## CrGa2 in P4/mmm, No. 123
r²SCAN results
normalized volume derivative of the magnetic moment, (V/M)(dM/dV): 1.57
bulk modulus: 72.4 GPa